InGaZnO4:B (R3m, 11.1% substitution on the Ga site, [B] = 1.4×10²¹ cm⁻³), Ga/Zn layer-ordered crystal, periodic neutral dopants on Cs sites, pristine r2SCAN cell, no SOC
functional: HSE06 on r2SCAN geometries
remark: not checked against measurements; another form is close in energy, and other methods may prefer it; the valence band edge is ill-defined
shift caused by doping in the lowest of the levels split from the top of the valence band: -0.187 eV
VBM spectral weight (lowest split component): 45 %
doping-induced shift of the second-lowest VBM-derived level: 0.272 eV
spectral weight carried by the second-lowest component of the split valence band maximum: 19 %
ΔE on doping of the third-lowest level into which the VB edge splits: 0.319 eV
spectral weight of the third-lowest split valence-band-edge level: 16 %